According to r2SCAN meta-GGA, Rh5Cr2V (No. 139) (remark: doubtful) has a magnetization M of 0.41 Bohr magnetons per atom.